Within r2SCAN, trigonal Cs$_2$PuCl$_6$ in P-3m1, No. 164 is found to have a largest on-site spin moment of 4.285 μ_B.
α-NdB$_3$O$_6$ was studied in r2SCAN, where its largest on-site spin moment equals 2.667 μ_B.
Within PBEsol, monoclinic Fe$_4$ZnGa(110) surface in C2/m, No. 12 (14.0 Å film) (remark: doubtful: the result may have an error that comes from the set-up or the analysis) is found to have a largest on-site spin moment of 2.542 μ_B.
trigonal BaIrPtO$_6$(11-20) surface in P312, No. 149 (10.6 Å film) was studied in r2SCAN, where its largest on-site spin moment equals 0.749 μ_B.